DFT results

polar orthorhombic (Pca21) HfO2 with Sr on 3.12% of the cation sites and W on 3.12% of the cation sites, stress-free, one quasi-random Hf30SrWO64 cell / r²SCAN+rVV10 / mean atomic charge of Sr from Bader analysis 1.59 e / mean atomic charge of Hf from Bader analysis 2.73 e / mean atomic charge of W from Bader analysis 3.14 e / mean atomic charge of O from Bader analysis -1.35 e